Calculated properties

formula & symmetry & case & functional & remark & result \\
\hline
YAl$_3$N$_4$ & Cm & beryllium at the aluminum position ($\mathrm{Be_{Al}}$), chemically ordered alloy, 2a site, 4 N neighbors, mean bond length 1.92 Å & DD-RSH-CAM & this method missed its lab check & (0/-1) acceptor level above the valence band 1.88 eV; (0/-1) acceptor level below the conduction band 2.38 eV \\
freestanding 1L h-BN & - & one impact of a neutral 5 eV H atom, normal incidence, aim point 0.1 Å from the highest-lying B, line–atom distances 0.10 Å (B, at top) and 1.38 Å (N, at top), 0 K, depth = distance below the highest host atom, negative when above & r2SCAN molecular dynamics & one trajectory, not a mean & E$_k$(slab) after 0.3 fs 0.00 eV; E$_k$(slab) after 2.3 fs 0.00 eV; E$_k$(slab) after 4.4 fs 0.00 eV; E$_k$(slab) after 7 fs 0.06 eV; E$_k$(slab) after 7.4 fs 0.14 eV; E$_k$(slab) after 10.5 fs 0.66 eV \\
amorphous In-Ga-Zn oxide (In:Ga:Zn = 5:1:3) & - & O atom (bonded to 3 In and 1 Zn; 2.89 Å from the defect) at an O vacancy holding one H (charge +1; as H on metal; the missing O was bonded to 2 In and 2 Zn; nearest metals Zn at 1.8 Å, In at 2.2 Å, In at 2.2 Å, Zn at 2.9 Å and Zn at 3.5 Å) & r²SCAN & not checked against measurements; a learned potential made the glass; without the cell's charged background, about 0.2 eV higher per unit of positive charge; with the core hole its sign may differ & initial-state contribution to the O 1s binding energy shift from the average over O atoms in the defect-free film 0.13 eV; initial-state O 1s core-level binding energy shift relative to the same atom in the defect-free structure 0.03 eV \\
single Ag atom adsorbed on the Co(0001) surface at a biaxial tensile strain of 1.5% & - & - & RPBE & the same calculation in r2SCAN+rVV10 missed its lab check on metal adatoms & E$_b$ of the adatom relative to the free atom (negative = bound) -1.956 eV \\
GaAs(100)-(2×2), ending in As dimers with one H each & - & recoil ejection of H from the surface, outward normal impulse on an outermost hydrogen atom bound to 1 surface arsenic atom, recoil energy 3.245 eV, one trajectory in a 1.28 nm² simulation cell at 0 K & r2SCAN molecular dynamics & - & F$_{restoring}$ on H at t = 2.31 fs 2.87 eV/Å; F$_{restoring}$ on H at t = 5.51 fs 1.53 eV/Å; F$_{restoring}$ on H at t = 10.48 fs 0.56 eV/Å; F$_{restoring}$ on H at t = 17.6 fs 0.18 eV/Å \\
scandium trialuminide & Pm$\bar{3}$m & Cu3Au-type structure, (110) biaxial tension, in-plane strains equal, out-of-plane direction relaxed & r²SCAN & - & perpendicular strain ε$_⊥$ at an in-plane biaxial strain of 0.8% -0.3 %; perpendicular strain ε$_⊥$ at an in-plane biaxial strain of 2% -0.7 %; perpendicular strain ε$_⊥$ at an in-plane biaxial strain of 4% -1.3 %; perpendicular strain ε$_⊥$ at an in-plane biaxial strain of 6% -1.8 %; perpendicular strain ε$_⊥$ at an in-plane biaxial strain of 8% -2.3 %; perpendicular strain ε$_⊥$ at an in-plane biaxial strain of 10% -2.8 % \\
zincblende cadmium(II) telluride & F$\bar{4}$3m & niobium at the cadmium position ($\mathrm{Nb_{Cd}}$) & r2SCAN+rVV10 with HSE06 band edges & spin-orbit coupling matters here, and is left out; less sure for a partly filled d or f shell & (+1/0) donor level above the valence band 1.56 eV; (+1/0) donor level below the conduction band 0.02 eV \\
Gd-doped polar orthorhombic HfO$_2$ (Pca2₁) with Gd on 6.25% of cation sites and charge-compensating vacancies on 1.56% of O sites & - & (001)-oriented film at 0% epitaxial strain, biaxial, one Hf$_{30}$Gd$_2$O$_{63}$ special quasirandom structure, uniform switching through the Pbcm phase, oxygen ions passing through the cation planes & r2SCAN+rVV10 & not checked against measurements & polarization reversal barrier 161.9 meV per formula unit; E$_{reversed}$ − E$_{initial}$ (dopants fixed in place) 3.8 meV per formula unit; P$_{sp}$ (half the switching charge along c) 67.0 μC cm⁻² \\
an extra Ge atom in amorphous Ti35Al15N50 & - & relaxed from the largest voids, mean over sites & r²SCAN & not checked against measurements; a learned potential made the glass & E$_{sol}$ (ref. bulk Ge) 1.46 eV \\
amorphous Ga-Zn mixed oxide with a molar Ga-to-Zn ratio of 1:2 & - & Ga atom (neighbours O at 1.83, 1.84 and 1.90 Å; H at 1.65 Å; nearest metal Ga at 3.04 Å; 1.65 Å from the defect) at an O vacancy holding one H (charge 0; as H on metal; the missing O was bonded to 1 Ga and 3 Zn; nearest metals Zn at 1.7 Å, Zn at 2.0 Å, Zn at 2.1 Å, Ga at 2.2 Å and Zn at 3.3 Å) & r²SCAN & not checked against measurements; a learned potential made the glass; this method's Ga and In couplings were 30 to 70% too small in two measured radicals; the isotropic part lacks core polarization; this form is never the stable one in HSE06 & isotropic component of the ⁶⁹Ga hyperfine coupling tensor 584 MHz; principal value of A(⁶⁹Ga) with the smallest magnitude 554 MHz; intermediate-magnitude principal component of the gallium-69 hyperfine interaction 555 MHz; largest-magnitude ⁶⁹Ga A-tensor principal component 644 MHz \\
amorphous In-Zn mixed oxide with a molar In-to-Zn ratio of 2:1 & - & O atom (bonded to 2 In and 1 Zn; 3.98 Å from the defect) at an O vacancy with one H 3.1 Å away (charge -1; as H on metal; the missing O was bonded to 3 In; the metals nearest to the vacant site are In at 1.5 Å, In at 2.1 Å, In at 2.4 Å, Zn at 2.4 Å and In at 3.6 Å) & r²SCAN & such values missed their lab check; a learned potential made the glass; it may ionize in a larger cell; metals trap two of the electrons, and in HSE06 such forms are almost never as stable as charge +1; includes a lasting rearrangement of the glass & ¹⁷O quadrupole coupling constant (C_Q) -3.73 MHz; quadrupole asymmetry parameter η 0.61 \\
amorphous multicomponent oxide with In, Ga and Zn cations in a mole ratio of 3:1:1 & - & In atom (bonded to 6 O; 3.59 Å from the defect) at an O vacancy with one H 2.9 Å away (charge -1; as H on metal; the missing O was bonded to 2 In, 1 Ga and 1 Zn; the metals nearest to the vacant site are In at 1.4 Å, Ga at 1.7 Å, In at 2.5 Å, Zn at 2.5 Å and In at 3.6 Å) & r²SCAN & such values missed their lab check, which had only other elements; a learned potential made the glass; metals trap two of the electrons, and in HSE06 such forms are almost never as stable as charge +1 & QCC C_Q for In-115 94 MHz; quadrupole asymmetry parameter η 0.83 \\
RuF5* → RuF4* + F* on Ru(0001) precovered with 4.9 C2H5/nm² & - & 1.02 nm² surface supercell & RPBE//rev-vdW-DF2 & the layer rearranges into a higher form than its reference, and a lower one may exist; the layer has a lower arrangement that the search missed; the search may have missed a lower arrangement of the layer; further bonds break past the saddle & activation energy from the adsorbed reactant 0.17 eV \\
oxygen vacancy near the interface between HfO$_2$ and Ga-terminated GaAs(001) & - & 5.7 Å into the amorphous HfO2 from interface 2, the lower cation-terminated (001) face of GaAs against HfO2, at a site bonded to 3 Hf & HSE06 & one site in one model; shallow levels aren't counted; includes a wider rearrangement of the stack; the defect moves or rebonds away from this site; a lower structure may be missing & lowest-energy charge state over the entire GaAs bandgap 2 e \\
amorphous In-Ga mixed oxide with a molar In-to-Ga ratio of 1:5 & - & O atom (neighbours Ga at 1.81 Å (which has 4 O), Ga at 1.84 Å (4 O), Ga at 2.06 Å (6 O)), defect-free quenched configuration #3 & HSE06 ΔSCF on r2SCAN geometries & not checked against measurements; a learned potential made the glass & O 1s XPS binding energy shift vs. the mean over O atoms in the defect-free film 0.19 eV \\
amorphous multicomponent oxide with In, Ga and Zn cations in a mole ratio of 10:1:1 & - & In atom (neighbours O at 2.11, 2.18, 2.28, 2.31, 2.35, 2.43 and 2.58 Å; nearest metal In at 3.03 Å; 4.6 Å from the defect) at an O vacancy (charge +1; the missing O was bonded to 2 In and 1 Ga; nearest metals In at 1.8 Å, In at 2.2 Å, Ga at 2.8 Å, In at 3.2 Å and In at 3.5 Å) & r²SCAN & not checked against measurements; a learned potential made the glass; it may ionize in a larger cell; this method's Ga and In couplings were 30 to 70% too small in two measured radicals; the isotropic part lacks core polarization; this form is never the stable one in HSE06 & ¹¹⁵In isotropic hyperfine coupling constant 73.4 MHz; ¹¹⁵In A-tensor principal value (smallest by absolute value) 72.8 MHz; intermediate-magnitude principal value of the ¹¹⁵In hyperfine tensor 73.2 MHz; principal ¹¹⁵In hyperfine coupling constant of greatest magnitude 74.2 MHz \\
intermediate in the aqueous cleavage of the Ge-Ge bond of GeH2(GeH3)-GeH3 (a cluster model of germanium) by water & - & 4 further explicit waters, in pure water, direct path with no adduct; at this point: with the bond broken and a new group on the center & ωB97M-V/SMD//B3LYP-D4 & - & central Ge atomic charge (IAO) 0.69 e; q$_{IAO}$(leaving Ge) -0.33 e; WBI(Ge–O, new bond) 0.70 \\
alpha-gallium mononitride & - & cobalt at the gallium position ($\mathrm{Co_{Ga}}$), charge +1, spin 5/2, about C3v symmetry, nucleus: Co with 4 N at 1.90 to 1.91 Å, part of the defect and with the most spin & HSE06 & transition-metal guests' couplings missed their lab check; the orbital term is left out, and may be large & isotropic hyperfine coupling constant of ⁵⁹Co -142 MHz; anisotropic ⁵⁹Co hyperfine parameter b (A∥ = a + 2b) 0.91 MHz \\
a shorted capacitor of wurtzite Zn0.67Mg0.33O (0001) between Rh(111) electrodes & - & 8 cation planes thick, ordered alloy with zigzag chains of the rarer cation, fcc Rh strained to fit the film, abrupt single-domain model, planes counted from the interface that the polarization points away from & r2SCAN+rVV10 & not checked against measurements & average Bader charge of the cations in cation plane 1 1.40 e; average Bader charge of the cations in cation plane 2 1.41 e; average Bader charge of the cations in cation plane 3 1.41 e; average Bader charge of the cations in cation plane 4 1.41 e; average Bader charge of the cations in cation plane 5 1.41 e; average Bader charge of the cations in cation plane 6 1.41 e \\
bilayer of GaSe-type GaInS2 (S-Ga-In-S from the bottom) in AbbA BccB stacking & - & stacking written from the bottom layer up, anion sites capitalized & LDA & not checked against measurements & vertical separation between the closest atomic planes of neighboring layers 2.888 Å; change in electrostatic potential from the bottom vacuum to the top vacuum -749.4 mV; ω$_{shear}$ (rigid layers) 17.0 1/cm; out-of-plane rigid-layer mode frequency 28.5 1/cm \\
bare α-Al$_2$O$_3$ (0001) substrate & - & surface O atom (bonded to 3 Al, and to Al of the adsorbate; 0.1 Å below the adsorbate-free surface's top heavy atom; one of 3 alike) beside intact adsorbed Al(NMe2)3, adsorbed at an areal density of 0.73/nm² & r2SCAN ΔSCF on r2SCAN+rVV10 geometries & its lab check passed, but had no case like this; partly dissociated, with a bond stretched by over 18% & O 1s core-level binding energy (CLBE, from the surface's pre-adsorption vacuum level, aligned to one measured peak) 536.08 eV; O 1s relative binding energy (substrate line set to zero) 0.74 eV; O 1s core-level shift excluding final-state screening, relative to the same line of the substrate 0.53 eV; ΔBE_final(O 1s) vs. substrate peak 0.21 eV \\
elementary step HCOOH* → HCO* + OH* on Rh(111) at an F precoverage of 9.9 nm⁻² & - & simulation cell of 1.01 nm² in the surface plane & harmonic transition-state theory on rev-vdW-DF2 & this method missed its lab check on clean surfaces' barriers; the layer rearranges into a higher form than its reference, and a lower one may exist & log10 of the forward rate constant in s⁻¹ at 200 °C -7.3; log10 of the forward rate constant in s⁻¹ at 300 °C -3.7; log10 of the forward rate constant in s⁻¹ at 400 °C -1.2; lg(k$_{rev}$/s⁻¹) at 300 °C, site-normalised, unit coverages 6.1; log₁₀ of the reaction probability per gas-surface collision at 300 °C, without blocking by the layer -8.8 \\
hafnium zirconate & Pc & scandium–vacancy complex ($\mathrm{Sc_{Hf}}$–$\mathrm{v_{O}}$), atomically ordered alloy, global-minimum geometry for each charge state q & r²SCAN & not checked against measurements & Ω$_{rel}$ for q = +1 with E$_F$ at the valence-band maximum 0.6 Å³; relaxation volume at charge +1, Fermi level at the bottom of the conduction band 2.7 Å³; strain derivative of the defect formation energy, dE_f/dε, for biaxial tension in the (001) plane, q = +1, E$_F$ at the VBM 37 meV/%; strain derivative of the defect formation energy under uniaxial tension along [100], charge state +1, Fermi level at the VBM 9 meV/% \\
bare AlN(10$\bar{1}$0) surface & - & surface Al atom (bonded to 3 N, and to N of the adsorbate; 0.1 Å above the adsorbate-free surface's top heavy atom; one of 3 alike) beside reacted ZrCp(NMe2)3 (split into C9H17N2Zr (on Al and N) and C2H6N (on Al)), adsorbed at an areal density of 0.59/nm² & r2SCAN on r2SCAN+rVV10 geometries & other products may be lower & Bader effective charge of aluminum in the ground state 2.39 e; net Bader charge of the core-ionized aluminum atom, core-hole charge included 2.66 e; difference between the highest and lowest initial-state Al 2p3/2 shifts of like atoms 0.39 eV \\